Within PBEsol, a Ba4SbTe2Br(1 0 0) slab in I4/mmm (slab thickness = 6.9 Å) is found to have a surface energy of 0.29 J/m².
a HfPdSi2(0 1 0) slab in Pmc21 (slab thickness = 7.0 Å) was studied in PBEsol, where its density of states within about 0.2 eV of the Fermi level equals 0.693 states/eV per atom.
a Mn3Ni2(1 0 1) slab in P4/mmm (slab thickness = 10.8 Å) was studied in r²SCAN, where its work function equals 3.76 eV.
Zr replacing Lu (Zr_Lu) (site 2 of 3) in YLuO3 in Cm (1-in-6 replacement) was studied in r2SCAN+rVV10 (remark: doubtful: it includes the strain energy of another functional's geometry), where its substitution energy equals 2.08 eV.
a Mg3S2Se(0 1 0) slab in Cc (slab thickness = 6.1 Å) was studied in PBEsol, where its ionization potential equals 5.99 eV.
Within HSE06, As replacing Se (As_Se) in LiH2SeI in Pmma (1-in-8 replacement) (remark: doubtful) is found to have a calculated widest gap near the Fermi level of 2.112 eV.
Zn replacing Al (Zn_Al) (site 3 of 3) in Ag3InAl2Se6 in I-4 (1-in-4 replacement) was studied in LDA (remark: doubtful: it includes the strain energy of another functional's geometry), where its substitution energy equals 1.39 eV.
Within r²SCAN, Au3Cu2 in Immm is found to have a lattice constant a of 2.887 Å, a lattice constant b of 3.428 Å, a lattice constant c of 15.33 Å, a density of 15.72 g/cm³, a mean distance to the nearest neighbour of 2.670 Å and a shortest distance between two atoms of 2.668 Å.
Ga3N2P in P3m1 was studied in LDA, where its density of states within about 0.2 eV of the Fermi level equals 0.067 states/eV per atom.
Within r²SCAN, Zr substituting for Ti in Mg2TiO4 in P4122 (1 in 4) is found to have a calculated widest gap near the Fermi level of 4.016 eV and a calculated gap between filled and empty levels of 4.016 eV.
Within r²SCAN, Si substituting for Al in ZnCrAlS4 in Imma (1 in 4) is found to have a lattice constant a of 7.065 Å, a lattice constant b of 7.055 Å, a lattice constant c of 9.989 Å, a mean distance from the doped site to its 6 nearest neighbours of 2.382 Å and a change in volume per atom of -0.615 %.
Within HSE06, NaBiZr2O6 in R3 is found to have a lattice constant a of 5.724 Å and a lattice constant c of 14.42 Å.